r²SCAN gives Ni₆MoSi [Fm-3m] a largest atomic magnetic moment of 0.65 μ_B, a net magnetization of 0.23 T, a spin polarization ratio at the Fermi energy (absolute value) of 60 % and an E(lowest non-FM order) − E(FM) of 60 meV per magnetic atom.
r²SCAN predicts that Ag₂PdTi [P2/m] (remark: the magnetic order is undecided) has a largest atomic magnetic moment of 0.75 μ_B, a net magnetization of 0.00 T, a spin polarization ratio at the Fermi energy (absolute value) of 0.00 % and an E(lowest non-FM order) − E(FM) of -1.4 meV per magnetic atom.
r²SCAN gives Tl4Ru6O19 [R3] a largest atomic magnetic moment of 1.15 μ_B, a net magnetization of 0.01 T, a spin polarization ratio at the Fermi energy (absolute value) of 36 % and an E(lowest non-FM order) − E(FM) of -84 meV per magnetic atom.
r²SCAN gives VCe₆O₁₂ [R-3] a largest atomic magnetic moment of 1.54 μ_B, a net magnetization of 0.21 T, a spin polarization ratio at the Fermi energy (absolute value) of 100 % and an E(lowest non-FM order) − E(FM) of 78 meV per magnetic atom.